First-principles data

| Compound | Case | Method | Remark | Result |
|---|---|---|---|---|
| gaseous WCp(CO) | name: carbonyl(cyclopentadienyl)tungsten | ωB97M-V//ωB97X-D3(BJ) | a ground state's spin is unsure; spin-contaminated; the ion may have a lower form | W 6s weight in the excess-electron MO of the relaxed anion 53 %; W 5d weight in the excess-electron MO of the relaxed anion 20 %; C 2p weight in the excess-electron MO of the relaxed anion 8 %; added-electron orbital character not attributable to occupied free-atom shells (geometry-optimized anion) 17 %; rms radius of the added electron's orbital at the anion equilibrium geometry 2.1 Å |
| gaseous WO(OMe)2 | name: dimethoxooxotungsten | ωB97M-V//ωB97X-D3(BJ) | - | W 6s weight in the excess-electron MO of the relaxed anion 5 % |